DFT results

Task: estimate the HSE06 on r2SCAN geometries result for an O atom (bonded to 3 In; 3.48 Å from the defect) at an O vacancy (charge +2; the missing O was bonded to 3 In and 1 Ga; nearest metals In at 2.0 Å, In at 2.2 Å, Ga at 2.8 Å, In at 2.8 Å and In at 3.5 Å) in amorphous InGaZnO4 (cooled at 270 K/ps) (remark: such values missed their lab check; a learned potential made the glass; the structure isn't a minimum in HSE06; includes a lasting rearrangement of the glass).
Answer: quadrupole coupling C_Q of ¹⁷O 4.20 MHz